tetragonal CdSiN₂ in I4̄2d by DFT-PBEsol -> mh* (harmonic average over directions) 0.990 m_e